DFT results

1. the gas-phase addition RuO4 + H2 → RuH(O)3(OH): ωB97X-D3(BJ) (remark: a species has a lower, rearranged form) H-H distance (broken bond, in the product) 2.76 Å, H-H Mayer bond order (broken bond, in the product) 0.00, Ru-H distance (new bond in the product) 1.60 Å, Ru-H Mayer bond order (new bond in the product) 0.78, H-O distance (new bond in the product) 0.98 Å, H-O Mayer bond order (new bond in the product) 0.92